| Crystal | Symmetry | Case | Theory | Remark | Result |
|---|---|---|---|---|---|
| Mg2FeTaO6 | R3 | - | PBEsol+U | not the ground state | calculated widest gap in the density of states around E_F 2.283 eV; calculated E_gap (HOMO-LUMO) 2.283 eV |
| VRuAg2 | P4/nmm | neutral ruthenium on the silver site (Ru_Ag) (next to 8 Ag and 4 Ru), 32 atoms/cell | r2SCAN meta-GGA | - | average displacement of first-nearest-neighbor atoms away from the defect site -0.050 Å; greatest distance moved by any host atom 0.097 Å |
| ordered Mg0.2Hg0.4Zn0.4Te | R3m | - | PET-OMAD-S (machine-learned potential) | without LO-TO splitting | highest-frequency Γ mode without LO–TO splitting 267 cm-1 |
| CuSbS | Pnma | - | DFT (PBEsol) | without LO-TO splitting | highest-frequency Γ mode without LO–TO splitting 328 cm-1 |
| Cs2Ga2As2O | C2/m | (110)-oriented surface, slab thickness = 11.4 Å | r2SCAN meta-GGA | - | VBM depth below vacuum 3.08 eV |
| IrRh3 | Pm-3m | (111)-oriented surface, slab thickness = 8.8 Å | HSE06 hybrid DFT | doubtful: it includes the strain energy of another functional's geometry | surface energy σ 2.42 J m-2 |
| CuHgInTe3 | Cm | - | DFT (PBEsol) | - | calculated band gap 0.00 eV |
| ScZrF6 | Fm-3m | lutetium-for-zirconium substitution (Lu_Zr), 1/4 substitution | WC | - | density of states N(E) averaged over approximately E_F ± 0.4 eV 0.519 states/eV per atom |
| FrMnSb | P4/nmm | - | r2SCAN meta-GGA | - | max. atomic spin moment m_s 4.418 μ_B |
| CaSc4Ga5 | P4/mmm | (101)-oriented surface, slab thickness = 9.9 Å | HSE03 | - | density of states N(E) averaged over approximately E_F ± 0.2 eV 0.468 states/eV per atom |
| manganese aluminum | - | (100) film, slab thickness of about 8 Å, indexed in the ordered cell, Al atoms nearest the surface replaced with In | PBEsol+DMFT | - | calculated band gap 0.00 eV |
| SrMg3C8 | Cm | - | BEEF-vdW | doubtful: it includes the strain energy of another functional's geometry | mixing enthalpy with respect to C2/m MgC2 and C2/m SrC2 63.82 meV per atom |
| Sc2GaF9 | P-3m1 | - | HSE06 hybrid DFT | doubtful | hole effective mass (harmonic mean over directions) 3.059 m_0 |
| ordered Mg0.25Zn0.75S0.5Se0.5 | P3m1 | - | HSE06 hybrid DFT | - | calculated widest gap in the density of states around E_F 2.534 eV; calculated E_gap (HOMO-LUMO) 2.534 eV |
| stannite-type Cu2HgSnSe4 | - | platinum-for-tin substitution (Pt_Sn), 1/4 substitution | DFT (PBEsol) | - | ΔE_sub 1.48 eV |
| BiInSb2Se6 | Cm | sheet, 2 layers thick | r²SCAN+D4 | - | electron band mass 0.16 m_0 |
| Sc2Co6B | Fm-3m | neutral boron monovacancy (V_B), 36 atoms/cell | DFT (PBEsol) | - | density of states N(E) averaged over approximately E_F ± 0.4 eV 1.194 states/eV per atom; degree of spin polarisation around E_F -51.95 %; net spin magnetic moment per cell 20.05 μ_B; max. atomic spin moment m_s 1.288 μ_B |
| monoclinic indium vanadate | C2/m | gold-for-indium substitution (Au_In) (site 1 of 2), 1/4 substitution | mTASK | doubtful | calculated widest gap in the density of states around E_F 1.903 eV |
| Zr3NbPd2 | P4/mmm | - | r²SCAN+D3(BJ) | - | density of states N(E) averaged over approximately E_F ± 0.2 eV 1.046 states/eV per atom |
| Zr3Pd2NiAl3 | P-62m | - | MS0 | - | volume 17.0 A^3/atom |
| Hf2NbMo3 | R-3m | zirconium-for-hafnium substitution (Zr_Hf), 1/8 substitution | TM | - | density of states N(E) averaged over approximately E_F ± 0.4 eV 0.732 states/eV per atom |
| Ba2YbTaO6 | I4/mmm | - | r2SCAN meta-GGA | doubtful: the cells may be in different spin or electronic states, so their differences needn't come from the stated change | calculated widest gap in the density of states around E_F 3.260 eV; calculated E_gap (HOMO-LUMO) 0.000 eV |
| Cd6SSe5 | P31m | - | r2SCAN meta-GGA | - | compression modulus 53 GPa |
| Ru4NiSi5 | C2/m | - | DFT (PBEsol) | - | density of states N(E) averaged over approximately E_F ± 0.2 eV 0.545 states/eV per atom |